Calculated properties

PBEsol run on Zr₃O [R-3c] finished: density of states within about 0.2 eV of the Fermi energy = 0.441 states/eV per atom